HSE06 gives RhCuO3 in C2/m (on the lattice of CoCuO3) a calculated band gap of 0.00 eV.

HSE06 gives orthorhombic CrMnSb2O8 in Cmmm, no. 65 a largest spin moment on one atom of 3.769 μB.

r2SCAN gives rhombohedral Zn2SSe in R3m, no. 160 (at 3 GPa) a hole mass (harmonic mean over directions) of 0.336 m_e.

Stillinger-Weber (force field) gives trigonal HgZn5S5Se in P3m1, no. 156 a bulk modulus of 83 GPa.